Computed values

Task: estimate the r2SCANh result for CaSnN2 in R-3m, rhombohedral.
Answer: ΔE<sub>f</sub> -0.6 eV per atom